Simulation summary

formula & space group & case & functional & remark & result \\
\hline
fcc scandium & - & - & DFT (LDA) & - & N(E) within ~0.4 eV of E$_F$ 1.663 states/eV per atom \\
CaCoO2 & P4/mmm & - & WC & - & N(E) within ~0.4 eV of E$_F$ 0.664 states/eV per atom; spin polarization ratio near the Fermi energy -73.41 %; largest atomic spin magnetic moment 1.724 μB \\
PdPtTe$_2$ & P2$_1$/m, No. 11 & - & r2SCAN+rVV10 & - & N(E) within ~0.4 eV of E$_F$ 0.465 states/eV per atom \\
ordered Hf$_{0.5}$Zr$_{0.5}$VRe & Pmma, No. 51 & m/n superlattice, m = 2, n = 2 & DFT-PBE & - & N(E) within ~0.4 eV of E$_F$ 0.632 states/eV per atom \\
1T-titanium(IV) sulfide & - & - & GFN1-xTB (tight binding) & doubtful: it relaxed to a cell whose proportions differ from the given one's by over 8% & N(E) within ~0.4 eV of E$_F$ 0.584 states/eV per atom \\
ZrNbN2 & P4/mmm & - & WC & - & N(E) within ~0.4 eV of E$_F$ 0.447 states/eV per atom \\
SrNaIn$_2$ & Fm-3m, No. 225 & - & revPBE+D3(BJ) & - & N(E) within ~0.4 eV of E$_F$ 0.505 states/eV per atom \\
TiWSe$_4$ & P-6m2, No. 187 & - & DFT (LDA) & - & N(E) within ~0.4 eV of E$_F$ 0.337 states/eV per atom \\
PrSbTe & P4/nmm, No. 129 & - & DFT-r2SCAN & doubtful: the cell isn't fully relaxed & N(E) within ~0.4 eV of E$_F$ 0.561 states/eV per atom; spin polarization ratio near the Fermi energy 47.21 %; largest atomic spin magnetic moment 1.900 μB \\
ZrN & P63/mmc & - & LAK & - & N(E) within ~0.4 eV of E$_F$ 0.287 states/eV per atom \\
NiCuAl$_2$ & P4/mmm, No. 123 & - & DFT-PBE & - & N(E) within ~0.4 eV of E$_F$ 0.240 states/eV per atom \\
PdNiGeSi & Pm, No. 6 & - & DFT-PBE & - & N(E) within ~0.4 eV of E$_F$ 0.306 states/eV per atom \\